Simulation summary

formula & case & theory & remark & lowest bound-state energy found, referenced to the separated reactants [eV] & reaction energy from the strongest-bound state located to the separated products [eV] \\
\hline
fluorinated m-HfO$_2$($\bar{1}$11) with 18.3 F/nm² & ligand transfer F* + Al(C2H5)3 → C2H5* + AlF(C2H5)2, which hands C2H5 to a top Hf atom (originally bonded to 5 F and 3 O), 1.31 nm^2 surface supercell & HSE06-D3(BJ)//r2SCAN+rVV10 & not checked against measurements; the starting site has a lower form; the surface is metastable, as it has a lower form & -2.17 & 2.23 \\